Computed values

compound & symmetry & case & method & density of states within about 0.2 eV of the Fermi level [states/eV per atom] \\
\hline
ZrCuSiAs (1 0 0) & P4/nmm, #129 & film 7.3 angstroms in thickness & optB86b-vdW & 0.514 \\